First-principles data

Calculations on tetragonal Ba₂NbSnO₆ (space group P4/mmm, tetragonal) with DFT (PBE) yield a density of 6.457 g/cm3, a mean nearest-neighbor separation of 2.235 Å, a unit cell dimension a of 4.202 Å, a lattice constant c of 8.481 Å and a mean bond length between the Nb site and its 6 nearest neighbours of 2.055 Å.
Calculations on cubic ZnCo₃C (space group Pm3̄m, cubic) (moments aligned ferromagnetically) with AM05 yield a net spin moment of 0.14 μB/atom.
As measured, ZnGeP2 (I-42d) has an electronic permittivity of 10.07 (chalcopyrite) and a refractive index of 3.14 (at 2300 nm). Calculations on chalcopyrite ZGP with DFT (PBEsol) (remark: doubtful) yield a mean clamped-ion dielectric constant of 12.19 and a static refractive index n(0) averaged over directions of 3.492.
Calculations on tetragonal Al₄P₃As (space group P4̄m2, tetragonal) with AM05 yield a C33 of 119.8 GPa, a C44 of 57.43 GPa, a Poisson's ratio (Hill) of 0.264, a Vickers hardness (empirical model) of 6.733 GPa, a polycrystalline P-wave velocity of 7.199 km/s and a polycrystalline shear wave velocity of 4.077 km/s.
With r2SCAN meta-GGA, we obtain for hexagonal NaScF₄ (sodium scandium tetrafluoride) (space group P6̄, hexagonal) (biaxially strained by -1% in the (112̄0) plane) a calculated minimum direct energy gap of 6.684 eV.
With DFT (PBEsol), we obtain for a free-standing 2D crystal of TiSSe (in-plane uniaxial ε = -1.2%, ⊥ shortest lattice translation) an in-plane lateral strain of 0.265 %.
With CHGNet 0.3.0 (machine-learned potential), we obtain for GeWO5 (space group Pmm2) a wavenumber of the lowest-lying optical phonon at the Brillouin zone centre (negative if imaginary) of -154.4 cm-1.
With GLLB-SC, we obtain for ZrSn4S10 (space group P-3m1) (+1.6% biaxial strain in the (0001) plane) a calculated energy band gap of 1.90 eV.